{"formula": "YAuIn2", "sg": "Cmcm", "case": "(112) surface", "xc": "r²SCAN", "work function [eV]": 4.1}